First-principles data

Compound & Space group & Functional & Remark & Conduction-band effective mass [m_e] \\
\hline
NaLi5MnCl8 & #71 & PBE & doubtful & 5.72 \\